Simulation summary

rev-vdW-DF2 predicts that the elementary step SiF(ads) + H(ads) → HF(ads) + Si(ads) on Rh(100) (remark: this method missed its lab check) has an activation energy relative to the separately adsorbed reactants of 2.14 eV.

RPBE//rev-vdW-DF2 gives the reaction WCl5* + AlH3* → AlH3Cl* + WCl4* on W(110) (remark: close to its periodic image, so may depend on the cell's size; only an estimate, as no saddle converged) an activation energy relative to the separately adsorbed reactants of 0.17 eV.

rev-vdW-DF2 gives the elementary step NH* + O* → OH* + N* on Ni2Al3(10-11) with Al termination (remark: this method missed its lab check; a much lower path may exist) an activation energy relative to the separately adsorbed reactants of 1.85 eV.

rev-vdW-DF2 predicts that the reaction Ru(C6H6)(chd)* + O* → Ru(cyclo[CH2CHCHCHCHCH])(C6H6)* + OH* on Ru(10-11) (chd: 1,3-cyclohexadiene) (remark: this method missed its lab check) has an activation energy relative to the separately adsorbed reactants of 2.22 eV.

RPBE//rev-vdW-DF2 gives *Al(CH3)2 + *RuF5 → *Al(CH3)2F + *RuF4 on the mixed Al/Ru-terminated RuAl(110) surface an activation energy relative to the separately adsorbed reactants of 0.28 eV.

rev-vdW-DF2 gives the reaction Zr(CH3)2(a) + H(a) → Zr(CH3)(a) + CH4(a) on Al-terminated (110) D0₂₃-ZrAl3 (remark: this method missed its lab check; the saddle is only one stage's, and another may be higher; DFT didn't follow the whole path) an activation energy relative to the separately adsorbed reactants of 0.88 eV.

RPBE//rev-vdW-DF2 gives the Langmuir–Hinshelwood step MoO(OH)* + H* → MoO* + H2O* on the Si-terminated (10-11) plane of hexagonal-phase MoSi2 (remark: the saddle is only one stage's, and another may be higher; the barrier may be far too high, as the path may not begin at the reactant's lowest pose; DFT didn't follow the whole path) an activation energy relative to the separately adsorbed reactants of 1.91 eV.

r2SCAN+rVV10//rev-vdW-DF2 predicts that the reaction Zr(MeCp)* + H* → Zr* + MeCpH* on Si-terminated ZrSi2(021) (axes c < a < b) (MeCpH: 1-methylcyclopentadiene) (remark: the same calculation in rev-vdW-DF2 missed its lab check; the path's real top is probably higher; only an estimate, as no saddle converged) has an activation energy relative to the separately adsorbed reactants of 3.29 eV.